First-principles data

H-decorated V_Si near the Si2N2O/Si(001) interface, 3.5 Å from interface 1 on the Si side; HSE06 hybrid DFT (remark: one site in one model; a broken-symmetry spin state; not checked against measurements); binding energy Eb (> 0 if bound) with respect to the H interstitial 8.4 Å deep in Si, for EF at the Si VBM: 1.82 eV; binding energy relative to interstitial H at a depth of 8.4 Å in the Si (positive if bound) with the Fermi level at Si midgap: 2.38 eV